Relaxed structures from a DFT study of O on P's site at the P core of the perfect 60° dislocation in InP (F-43m)

They can include metastable forms and reference structures, such as a clean host or a free molecule. Learned potentials proposed many of the starting structures, and made any amorphous part.

The defect in the dipole's cell (In288OP287, charge +1), relaxed in r2SCAN:
576
Lattice="19.6787 -20.5315 -0.9592 23.5939 20.5315 0.4259 0 0 16.707" pbc="T T T"
P 23.94 -3.863 -0.064
In 19.062 -2.985 -0.069
In 26.348 -3.001 -0.058
P 16.718 -3.884 0.033
P 21.714 -7.265 0.123
P 29.09 -7.211 0.137
In 24.121 -6.425 0.089
P 31.571 -3.581 0.091
P 21.452 -17.54 0.213
In 23.89 -16.671 0.204
P 24.126 -14.108 0.224
In 26.573 -13.271 0.228
P 26.64 -10.692 0.191
In 21.776 -9.825 0.2
In 29.074 -9.823 0.217
In 16.911 -6.422 0.206
In 31.514 -6.236 0.192
In 16.792 -16.676 0.273
P 16.941 -14.122 0.34
In 19.337 -13.243 0.264
P 19.376 -10.687 0.262
P 11.408 -0.586 0.29
In 14.62 -9.833 0.402
P 14.549 -7.302 0.416
In 12.059 -3.053 0.447
In 34.194 -2.894 0.41
P 12.24 -10.693 0.539
In 9.823 -6.588 0.64
P 42.1 -0.466 0.587
In 37.454 0.442 0.62
P 34.985 -0.416 0.702
P 7.413 -7.317 0.767
P 9.801 -4.093 0.795
P 37.988 2.962 0.774
In 5.317 -2.961 0.931
In 33.448 4.073 0.946
In 35.856 7.32 0.894
P 33.442 6.58 1.006
P 5.93 -0.458 1.141
In 1.27 0.459 1.108
P 31.091 3.189 1.072
In 31.021 10.697 1.109
In 8.351 0.548 1.153
O 8.37 2.717 1.177
In 28.667 7.36 1.177
P 28.625 9.884 1.209
In 12.495 3.867 1.315
P 11.836 6.327 1.262
P 26.321 6.422 1.304
In 14.28 7.275 1.325
P 21.494 9.812 1.342
P 14.229 9.859 1.258
In 16.673 10.69 1.326
In 23.892 10.69 1.308
P 23.945 13.246 1.347
P 16.727 13.267 1.328
In 26.338 14.143 1.298
P 16.9 2.955 1.448
In 26.458 3.877 1.356
P 19.138 6.389 1.383
In 21.541 7.252 1.369
In 19.174 14.099 1.368
P 19.385 16.66 1.436
P 26.509 16.691 1.395
In 21.841 17.545 1.44
P 14.961 -0.561 1.464
P 24.12 2.954 1.468
In 19.307 3.825 1.473
In 17.302 0.399 1.631
P 22.174 -0.473 1.72
P 29.323 -0.427 1.709
In 24.537 0.42 1.708
P 20.29 -3.858 2.04
In 22.673 -3.002 1.999
In 31.418 0.862 2.02
P 27.681 -3.818 2.067
In 15.512 -3.02 2.107
In 30.118 -2.903 2.117
P 25.377 -7.265 2.191
In 20.492 -6.409 2.206
In 27.797 -6.397 2.208
In 20.321 -16.659 2.317
P 20.513 -14.104 2.349
In 22.93 -13.242 2.311
P 30.276 -10.753 2.315
P 22.988 -10.678 2.29
In 25.411 -9.84 2.275
P 18.112 -7.277 2.296
P 32.726 -7.174 2.305
P 17.908 -17.569 2.357
In 15.801 -13.226 2.441
In 18.188 -9.823 2.355
P 15.804 -10.687 2.477
In 13.357 -6.451 2.515
In 35.198 -6.392 2.456
P 13.213 -3.925 2.522
P 35.38 -3.813 2.507
In 11.048 -9.881 2.643
In 37.895 -2.991 2.572
P 11.01 -7.369 2.713
P 38.54 -0.483 2.703
In 40.988 0.434 2.686
In 34.038 0.686 2.833
In 6.291 -6.424 2.873
In 8.767 -3.083 2.877
In 36.942 3.932 2.876
P 6.381 -3.886 2.994
P 34.552 3.167 3.013
P 37.008 6.459 2.967
In 7.885 3.655 3.095
In 32.263 7.387 3.11
P 9.517 -0.61 3.198
P 2.382 -0.441 3.199
In 4.833 0.431 3.241
P 5.383 2.955 3.24
In 29.919 4.056 3.172
P 8.123 6.264 3.215
P 32.222 9.901 3.181
P 29.874 6.564 3.252
In 13.002 10.736 3.339
In 27.454 10.734 3.31
In 13.606 0.222 3.432
P 15.492 6.379 3.434
In 10.563 7.16 3.357
In 25.128 7.283 3.397
P 17.876 9.817 3.421
P 25.077 9.833 3.39
In 20.297 10.671 3.433
P 27.487 13.272 3.373
In 22.777 14.11 3.444
P 13.266 2.838 3.478
P 27.653 3.008 3.451
In 15.685 3.799 3.549
In 22.918 3.839 3.546
P 22.75 6.394 3.462
In 17.915 7.246 3.466
P 20.36 13.234 3.454
P 22.985 16.666 3.522
In 25.402 17.574 3.5
P 20.54 2.961 3.584
P 18.562 -0.463 3.765
P 25.766 -0.481 3.831
In 20.937 0.416 3.777
In 28.081 0.495 3.759
P 23.94 -3.863 4.114
In 19.063 -2.984 4.109
In 26.349 -3 4.119
P 16.718 -3.881 4.217
P 26.654 -10.732 4.349
P 21.715 -7.266 4.301
P 29.09 -7.212 4.311
In 24.123 -6.425 4.268
P 31.571 -3.579 4.268
P 21.49 -17.54 4.392
In 23.944 -16.669 4.395
P 24.137 -14.108 4.392
In 26.601 -13.333 4.365
In 19.339 -13.241 4.445
P 19.377 -10.686 4.441
In 21.777 -9.826 4.378
In 29.075 -9.825 4.39
In 16.911 -6.421 4.385
In 31.514 -6.235 4.369
P 11.403 -0.543 4.378
In 16.791 -16.674 4.457
P 16.943 -14.12 4.52
In 14.621 -9.832 4.576
P 14.548 -7.301 4.586
In 12.04 -3.019 4.619
In 34.195 -2.893 4.589
P 12.241 -10.692 4.713
In 9.817 -6.554 4.808
P 42.108 -0.466 4.768
In 37.453 0.444 4.8
P 7.414 -7.31 4.944
P 9.775 -4.054 4.949
P 34.984 -0.414 4.88
P 37.987 2.965 4.954
In 5.347 -2.94 5.104
In 33.447 4.074 5.122
In 35.855 7.322 5.07
P 9.196 2.89 5.246
P 31.091 3.189 5.248
P 33.442 6.58 5.182
P 6.026 -0.453 5.308
In 8.564 0.371 5.326
In 1.28 0.461 5.298
In 31.023 10.703 5.285
P 11.789 6.252 5.44
In 28.668 7.362 5.354
P 14.215 9.822 5.436
P 28.627 9.886 5.386
In 11.775 3.62 5.459
In 26.458 3.877 5.534
P 26.322 6.423 5.482
In 14.209 7.212 5.501
In 21.54 7.253 5.549
P 21.495 9.813 5.52
In 16.653 10.673 5.503
In 23.893 10.693 5.485
P 23.951 13.249 5.523
P 16.723 13.255 5.506
In 19.17 14.093 5.546
In 26.344 14.149 5.475
P 24.12 2.953 5.647
P 19.137 6.389 5.565
P 19.387 16.656 5.615
P 26.535 16.697 5.57
In 21.843 17.544 5.621
P 14.937 -0.55 5.653
P 16.91 2.951 5.663
In 19.312 3.826 5.664
In 17.288 0.392 5.812
P 22.174 -0.476 5.9
P 29.323 -0.428 5.885
In 24.536 0.419 5.886
P 20.288 -3.857 6.219
P 27.682 -3.82 6.243
In 22.673 -3.005 6.179
In 31.416 0.862 6.197
In 15.5 -3.01 6.284
In 30.119 -2.903 6.293
In 25.425 -9.86 6.437
P 25.383 -7.28 6.361
In 20.492 -6.409 6.384
In 27.798 -6.398 6.383
P 17.923 -17.568 6.532
In 20.342 -16.662 6.49
P 20.525 -14.105 6.523
In 22.945 -13.244 6.488
P 22.996 -10.681 6.464
P 30.281 -10.734 6.493
In 18.188 -9.822 6.534
P 18.111 -7.275 6.475
P 32.729 -7.169 6.481
In 15.801 -13.223 6.618
In 35.2 -6.39 6.632
P 15.803 -10.684 6.654
In 13.354 -6.453 6.682
P 13.203 -3.927 6.68
P 35.383 -3.812 6.684
In 37.898 -2.99 6.748
In 11.044 -9.875 6.813
P 11.002 -7.363 6.878
P 38.545 -0.482 6.88
In 40.994 0.436 6.864
In 34.037 0.688 7.01
In 6.282 -6.437 7.052
In 8.758 -3.158 7.098
In 36.939 3.936 7.054
P 37.007 6.464 7.145
P 6.362 -3.903 7.178
P 34.55 3.169 7.19
In 29.92 4.055 7.348
In 32.262 7.388 7.285
P 2.433 -0.433 7.368
In 4.905 0.449 7.397
P 5.48 2.978 7.418
In 7.991 3.78 7.399
P 8.113 6.361 7.445
P 29.873 6.563 7.428
P 32.22 9.901 7.357
P 9.508 -0.715 7.462
In 10.572 7.182 7.515
In 13.007 10.74 7.509
In 27.45 10.728 7.487
In 13.557 0.258 7.61
P 13.13 2.84 7.561
P 27.654 3.006 7.627
P 15.461 6.368 7.605
P 22.748 6.391 7.64
In 17.888 7.232 7.639
In 25.126 7.28 7.574
P 17.867 9.807 7.596
P 25.074 9.829 7.567
In 20.288 10.665 7.609
P 20.361 13.231 7.63
P 27.479 13.265 7.551
In 22.779 14.111 7.62
In 15.553 3.783 7.685
In 22.917 3.837 7.726
P 23 16.668 7.697
In 25.421 17.584 7.671
P 20.539 2.958 7.769
P 18.553 -0.463 7.945
In 28.081 0.493 7.936
P 25.767 -0.485 8.008
In 20.93 0.413 7.953
P 23.943 -3.874 8.29
In 19.055 -2.983 8.286
In 26.349 -3.004 8.296
In 24.13 -6.439 8.443
P 16.708 -3.878 8.392
P 31.572 -3.578 8.444
P 26.651 -10.699 8.544
P 21.718 -7.268 8.477
P 29.092 -7.204 8.49
In 31.516 -6.233 8.545
P 21.516 -17.539 8.565
In 16.794 -16.672 8.626
In 23.98 -16.672 8.555
P 24.141 -14.106 8.577
In 26.588 -13.286 8.58
In 19.345 -13.241 8.617
P 19.381 -10.686 8.616
In 21.783 -9.828 8.553
In 29.08 -9.816 8.57
In 16.904 -6.417 8.561
P 11.41 -0.617 8.585
P 16.947 -14.118 8.693
In 14.616 -9.83 8.751
P 14.541 -7.298 8.759
In 12.054 -3.071 8.805
In 34.195 -2.892 8.764
P 12.234 -10.683 8.889
P 42.126 -0.465 8.94
In 9.822 -6.599 8.998
In 37.453 0.445 8.973
P 7.41 -7.323 9.122
P 34.985 -0.414 9.055
P 37.989 2.966 9.126
P 9.793 -4.11 9.156
In 35.852 7.329 9.245
In 5.344 -2.937 9.287
In 33.446 4.076 9.3
P 31.09 3.189 9.425
P 33.441 6.582 9.359
P 6.026 -0.45 9.497
In 8.551 0.395 9.521
In 1.306 0.461 9.46
P 9.198 2.905 9.546
In 28.667 7.356 9.531
In 31.018 10.693 9.462
In 11.785 3.596 9.634
P 11.78 6.245 9.609
P 14.212 9.821 9.611
P 28.623 9.88 9.563
In 26.461 3.875 9.71
P 19.125 6.384 9.736
P 26.321 6.419 9.658
In 14.192 7.209 9.675
In 21.53 7.247 9.723
P 21.49 9.809 9.696
In 16.65 10.67 9.679
In 23.888 10.69 9.661
P 23.948 13.247 9.7
P 16.724 13.254 9.681
In 19.171 14.093 9.721
In 26.341 14.149 9.652
P 26.533 16.698 9.75
P 14.919 -0.55 9.822
P 24.124 2.949 9.822
P 16.857 2.951 9.8
In 19.27 3.82 9.827
P 19.393 16.656 9.789
In 21.851 17.546 9.792
In 17.266 0.399 9.985
P 22.173 -0.479 10.074
P 29.323 -0.428 10.062
In 24.535 0.416 10.062
In 22.672 -3.007 10.35
P 20.287 -3.86 10.391
P 27.682 -3.821 10.421
In 31.418 0.862 10.372
P 25.383 -7.28 10.549
In 15.497 -3.004 10.461
In 30.119 -2.904 10.47
P 22.995 -10.681 10.645
In 25.425 -9.86 10.636
P 18.109 -7.275 10.647
In 20.491 -6.411 10.557
In 27.798 -6.399 10.563
P 17.921 -17.568 10.702
In 20.34 -16.662 10.65
P 20.524 -14.105 10.7
In 22.944 -13.243 10.666
P 30.281 -10.735 10.673
In 18.187 -9.822 10.706
P 32.729 -7.17 10.657
In 15.8 -13.223 10.79
P 15.801 -10.684 10.827
In 35.2 -6.391 10.806
In 13.356 -6.466 10.867
P 13.212 -3.944 10.874
P 35.383 -3.812 10.858
In 37.898 -2.99 10.92
In 11.045 -9.883 11.001
In 40.994 0.435 11.027
P 11.004 -7.372 11.078
P 38.545 -0.482 11.051
In 6.282 -6.438 11.228
In 34.037 0.687 11.185
In 36.939 3.936 11.226
In 8.766 -3.164 11.278
P 37.007 6.463 11.316
P 6.367 -3.903 11.356
P 34.55 3.169 11.365
P 2.43 -0.433 11.547
In 29.92 4.054 11.527
In 32.262 7.385 11.464
P 32.22 9.897 11.535
P 9.516 -0.717 11.64
In 4.901 0.451 11.584
P 5.476 2.98 11.61
P 8.112 6.361 11.646
P 29.873 6.562 11.606
In 7.987 3.781 11.678
In 10.571 7.181 11.678
In 25.124 7.279 11.749
P 25.073 9.828 11.742
In 13.007 10.74 11.682
In 27.449 10.727 11.663
P 27.479 13.264 11.727
In 13.556 0.256 11.79
P 13.127 2.84 11.755
P 27.654 3.006 11.805
P 15.46 6.367 11.777
P 22.747 6.39 11.812
In 17.887 7.231 11.814
P 17.866 9.806 11.773
In 20.287 10.665 11.785
P 20.36 13.23 11.807
In 22.777 14.11 11.796
In 25.417 17.584 11.849
P 20.536 2.956 11.922
In 15.55 3.783 11.851
In 22.913 3.835 11.893
P 22.997 16.667 11.874
P 18.549 -0.466 12.112
In 20.925 0.411 12.125
In 28.082 0.493 12.113
P 25.768 -0.483 12.184
P 23.94 -3.865 12.465
In 19.058 -2.984 12.459
In 26.349 -3.002 12.472
In 24.122 -6.427 12.617
P 16.713 -3.88 12.564
P 31.571 -3.58 12.621
P 21.485 -17.541 12.737
In 23.936 -16.667 12.715
P 26.653 -10.732 12.74
In 21.776 -9.827 12.729
P 21.714 -7.267 12.652
P 29.09 -7.213 12.67
In 16.908 -6.42 12.737
In 31.514 -6.236 12.721
In 16.791 -16.673 12.796
P 24.135 -14.108 12.761
In 26.599 -13.333 12.797
In 19.339 -13.242 12.79
P 19.376 -10.687 12.79
In 29.075 -9.827 12.75
P 11.412 -0.615 12.773
P 16.942 -14.12 12.868
In 14.621 -9.836 12.931
P 14.548 -7.305 12.942
In 34.195 -2.893 12.939
In 12.053 -3.071 12.987
P 12.241 -10.696 13.068
P 42.106 -0.467 13.112
In 37.454 0.444 13.146
In 9.816 -6.574 13.188
P 34.985 -0.415 13.23
P 7.41 -7.319 13.299
P 37.987 2.965 13.3
P 9.781 -4.079 13.363
In 35.856 7.318 13.423
In 5.341 -2.938 13.462
In 33.447 4.073 13.477
P 33.442 6.579 13.536
In 1.278 0.461 13.624
P 31.091 3.188 13.603
In 31.02 10.695 13.64
P 6.021 -0.452 13.683
In 8.559 0.374 13.703
In 28.667 7.358 13.707
P 28.624 9.882 13.739
P 9.184 2.89 13.843
In 11.769 3.62 13.811
P 11.788 6.251 13.78
P 26.321 6.421 13.833
P 14.214 9.821 13.786
In 23.891 10.691 13.837
In 26.342 14.148 13.828
P 16.901 2.944 13.94
In 26.457 3.876 13.886
P 19.134 6.386 13.908
In 14.208 7.21 13.85
In 21.538 7.251 13.897
P 21.493 9.811 13.871
In 16.652 10.672 13.855
P 23.949 13.247 13.877
P 16.722 13.254 13.857
In 19.169 14.092 13.897
P 26.531 16.697 13.926
P 14.923 -0.551 14.003
P 24.119 2.952 13.995
In 19.304 3.822 13.992
P 19.385 16.655 13.965
In 21.841 17.544 13.966
P 22.174 -0.476 14.246
P 29.324 -0.428 14.24
In 17.276 0.388 14.162
In 24.536 0.419 14.236
In 22.672 -3.004 14.528
P 20.288 -3.858 14.568
P 27.682 -3.819 14.598
In 15.506 -3.007 14.635
In 30.119 -2.903 14.647
In 31.418 0.861 14.551
P 25.377 -7.266 14.719
In 20.491 -6.41 14.734
In 27.797 -6.397 14.738
In 20.321 -16.66 14.826
In 22.929 -13.243 14.844
P 22.988 -10.679 14.82
In 25.411 -9.84 14.799
P 18.111 -7.278 14.824
P 32.725 -7.174 14.834
P 17.908 -17.569 14.878
P 20.512 -14.105 14.875
P 30.276 -10.756 14.853
In 18.188 -9.824 14.884
In 15.8 -13.226 14.969
P 15.803 -10.687 15.008
In 13.362 -6.465 15.046
In 35.197 -6.392 14.982
P 35.379 -3.813 15.035
P 13.22 -3.941 15.051
In 37.894 -2.991 15.097
In 11.048 -9.89 15.172
P 11.013 -7.38 15.245
P 38.54 -0.483 15.229
In 40.988 0.434 15.207
In 6.286 -6.432 15.405
In 34.039 0.685 15.363
In 36.942 3.932 15.405
P 6.366 -3.895 15.534
In 8.75 -3.095 15.481
P 34.552 3.167 15.543
P 37.008 6.459 15.497
In 32.262 7.385 15.64
P 2.379 -0.442 15.717
In 4.828 0.431 15.74
In 29.919 4.054 15.703
P 32.221 9.897 15.711
P 5.37 2.955 15.784
P 29.873 6.562 15.783
In 10.562 7.154 15.84
In 27.451 10.731 15.84
P 9.495 -0.619 15.899
P 13.234 2.834 15.865
P 8.119 6.26 15.877
In 25.127 7.281 15.926
P 17.874 9.814 15.948
P 25.075 9.831 15.919
In 13.001 10.735 15.853
P 27.483 13.269 15.905
In 13.574 0.223 15.994
P 27.652 3.007 15.981
In 7.865 3.653 15.974
In 15.668 3.79 16.001
P 15.486 6.374 15.952
P 22.749 6.393 15.989
In 17.91 7.241 15.989
In 20.295 10.668 15.961
P 20.359 13.232 15.983
In 22.776 14.108 15.972
P 22.984 16.665 16.049
In 25.4 17.573 16.02
P 20.539 2.96 16.105
In 22.917 3.838 16.072
P 18.562 -0.464 16.288
In 20.936 0.415 16.301
In 28.081 0.494 16.289
P 25.766 -0.481 16.36
